DFT results

LiBe2(BO3)F2 in Ccc2 was studied in r2SCAN+rVV10, where its lowest optical vibration at Γ equals 62 cm⁻¹ and its highest vibration at Γ, with the longitudinal shift equals 1426 cm⁻¹.

Within r2SCAN+rVV10, SnZnNa2S4 in I-4 is found to have a lowest optical vibration at Γ of 89 cm⁻¹, a highest vibration at Γ, with the longitudinal shift of 388 cm⁻¹ and a mean frequency of the polar vibrations of 176 cm⁻¹.

CdLu2Te4 in Fd-3m was studied in r2SCAN+rVV10, where its lowest optical vibration at Γ equals 37 cm⁻¹ and its top vibration frequency equals 175 cm⁻¹.

Within r2SCAN+rVV10, AlB5P6O24 in P-4 is found to have a lowest optical vibration at Γ of 118 cm⁻¹ and a highest vibration at Γ, with the longitudinal shift of 1272 cm⁻¹.

fcc VH2 was studied in PBEsol, where its lowest optical vibration at Γ equals 1206 cm⁻¹, its highest vibration at Γ, without the longitudinal shift equals 1384 cm⁻¹ and its frequency of H in step with its own copies equals 1287 cm⁻¹.

Within r2SCAN+rVV10, Pt2CsSe3 in R-3m is found to have a lowest optical vibration at Γ of 40 cm⁻¹ and a highest vibration at Γ, with the longitudinal shift of 231 cm⁻¹.

SnPb4In2 in R-3m was studied in r2SCAN+rVV10, where its lowest optical vibration at Γ equals 13 cm⁻¹ and its highest vibration at Γ, without the longitudinal shift equals 90 cm⁻¹.

Na2KPO4 in P21/m was studied in r2SCAN+rVV10, where its lowest optical vibration at Γ equals -34 cm⁻¹ and its highest vibration at Γ, with the longitudinal shift equals 1145 cm⁻¹.

Within r2SCAN+rVV10, Al2Mg2Se5 in P-3m1 is found to have a lowest optical vibration at Γ of 38 cm⁻¹, a highest vibration at Γ, with the longitudinal shift of 480 cm⁻¹ and a least principal static permittivity of 7.32.

Within r2SCAN+rVV10, KAg2P in I4/mmm is found to have a lowest optical vibration at Γ of 38 cm⁻¹ and a highest vibration at Γ, with the longitudinal shift of 311 cm⁻¹.

Th2AsO5F in P-1 was studied in r2SCAN+rVV10, where its lowest optical vibration at Γ equals 65 cm⁻¹, its highest vibration at Γ, with the longitudinal shift equals 777 cm⁻¹ and its least principal static permittivity equals 7.31.

Pb2Li2Te3 in R-3m was studied in r2SCAN+rVV10, where its lowest optical vibration at Γ equals 41 cm⁻¹ and its highest vibration at Γ, with the longitudinal shift equals 333 cm⁻¹.